Calculated properties

- cubic perovskite CsHgF3: PBEsol+D3(BJ) CBM effective mass 0.34 m_e